Simulation summary

Task: estimate the r2SCAN+rVV10 result for CrBiSe₂ [P2₁/m].
Answer: net moment 0.00 μB/atom